second transition state in the aqueous cleavage of the Si-B bond of SiH2(OH)-BH3⁻ (a cluster model of boron-doped silicon) by HF with H3O⁺, 3 further explicit waters, etchant at 1 mol/L, its parts already together, direct path with no adduct; at this point: Si-F forms, Si-B breaks and 2 H transfers by ωB97M-V/SMD//B3LYP-D4 → Si(central)–B(leaving) Wiberg index 0.25, IAO charge on the central Si atom 1.26 e, IAO-derived partial atomic charge on the B being displaced -0.34 e, Wiberg bond index of the forming Si–F bond 0.17